First-principles data

* interstitial O atom in the vicinity of the a-ZrO2/a-Al2O3 interface, 4.9 Å into amorphous Al2O3 from interface 1, bonded to 2 Al + 1 O at charge +2 and to 4 Al at charge -2, EF at the VBM of amorphous ZrO2, relative to O2 molecules: DFT (r2SCAN) (remark: one site in one model; not checked against measurements) E_form(q = +1) 0.79 eV, E_form(q = 0) 0.92 eV
* CH3N/Pt(111): optB88-vdW//rev-vdW-DF2 (remark: the same calculation in rev-vdW-DF2 missed its lab check) formation energy relative to CH4(g), NH3(g) and H2(g) 0.77 eV
* Rh(acac) adsorbed on Rh(100), acac: acetylacetonate: RPBE//rev-vdW-DF2 (remark: the same calculation in rev-vdW-DF2 missed its lab check) formation energy referenced to solid Rh and gas-phase CH4, H2O and H2 6.95 eV
* HCO adsorbed on the (321) face of molybdenum with an existing adlayer of 1.8 acac/nm², 1.67 nm² cell, acac: acetylacetonate: r2SCAN+rVV10//rev-vdW-DF2 (remark: the same calculation in rev-vdW-DF2 missed its lab check on clean surfaces; the layer has a lower arrangement that the search missed) formation energy relative to CH4(g), H2O(g) and H2(g) 0.19 eV
* CHCHNH2/NiSi(010) (Ni/Si-terminated, axis convention b < a < c): RPBE//rev-vdW-DF2 (remark: the same calculation in rev-vdW-DF2 missed its lab check) formation energy relative to CH4(g), NH3(g) and H2(g) 2.63 eV
* adsorbed CH3N(CH2)CH2CH2N on Al-terminated Ni2Al3(10-11): optB88-vdW//rev-vdW-DF2 (remark: the same calculation in rev-vdW-DF2 missed its lab check) formation energy relative to CH4(g), NH3(g) and H2(g) 1.41 eV
* near-interface oxygen vacancy in the a-Al2O3/ZnO(11-20) stack, 1.3 Å into the amorphous Al2O3 from interface 2, at a site bonded to 2 Al + 1 Zn, Fermi level at the VBM of ZnO, against O2 molecules: HISS (remark: one site in one model; a lower structure may be missing; not checked against measurements) E_form(q = +2) -2.49 eV
* HfH(cyclo[CCHCHCHCH])Cp adsorbed on Hf/N-terminated HfN(100): r2SCAN+rVV10//rev-vdW-DF2 (remark: the same calculation in rev-vdW-DF2 missed its lab check) formation energy E_f with respect to solid hafnium and gaseous CH4 and H2 8.43 eV
* S on O's site near the interface of amorphous Al2O3 on monolayer MoS2, 6.6 Å into the amorphous Al2O3 from interface 1, at a site bonded to 3 Al, Fermi level at the VBM of monolayer MoS2, against orthorhombic S8 and O2 molecules: HSE06+D3(BJ) (remark: one site in one model; not checked against measurements) E_form(q = +1) 3.89 eV, E_form(q = 0) 3.82 eV
* adsorbed CH3N(CH3)CH2CH on Al-terminated NiAl(100): rev-vdW-DF2 (remark: this method missed its lab check) formation energy relative to CH4(g), NH3(g) and H2(g) 2.09 eV
* adsorbed CoH(PF3) on Co/Si-terminated CoSi2(110): optB88-vdW//rev-vdW-DF2 (remark: the same calculation in rev-vdW-DF2 missed its lab check) formation energy referenced to solid Co and gas-phase HF, PH3 and H2 -3.38 eV
* a-In2O3 with interstitial O, where, in charge state 0, a peroxide bond joins an O with 2.12 and 2.20 Å bonds to In and an O with 2.17 and 2.21 Å bonds to In, EF at the conduction band bottom, referenced to half the energy of O2: DFT (r2SCAN) (remark: a learned potential made the glass; not checked against measurements, and a related check on crystals missed; one site in one model; includes a lasting rearrangement of the glass) E_form, charge state -2 -0.74 eV
* Zr(CH3CH(CH2)CH3)Cl3 adsorbed on Al-terminated D023-ZrAl3(110): RPBE//rev-vdW-DF2 (remark: the same calculation in rev-vdW-DF2 missed its lab check) formation energy referenced to solid Zr and gas-phase CH4, HCl and H2 -1.72 eV
* As_Ga near the HfO2/GaAs(110) interface, 1.1 Å into the GaAs from interface 2, the lower (110) face of GaAs against HfO2, at a site bonded to 3 As + 1 O, Fermi level at the VBM of GaAs, against grey As and α-Ga: hybrid DFT (HSE06) (remark: one site in one model; includes a wider rearrangement of the stack; the defect moves or rebonds away from this site; not converged with the cell's size; a hybrid's energy for a metal is a doubtful reference; not checked against measurements) E_form(q = -2) 4.00 eV, E_form(q = -3) 5.46 eV, E_form(q = -4) 6.91 eV
* vacant Si site near the boundary between SiO2 and a Si(111) substrate, on the Si side, 1.5 Å from interface 2, site with 4 Si nearest neighbors, Fermi level at the Si valence band maximum, Si reservoir: DFT (r2SCAN) (remark: one site in one model; includes a wider rearrangement of the stack; the carrier is trapped on other atoms nearby; not checked against measurements) E_form(q = -1) 4.06 eV
* H adatom on Ni-terminated δ-Ni2Si(100) (b < a < c setting) with 7.6 CH3 nm⁻² preadsorbed, lateral cell area: 1.05 nm²: optB88-vdW//rev-vdW-DF2 (remark: the same calculation in rev-vdW-DF2 missed its lab check on clean surfaces; the search may have missed a lower arrangement of the layer) formation energy referenced to gas-phase H2 0.02 eV, coverage-induced change in adsorption energy from the clean surface (positive if weaker) 0.23 eV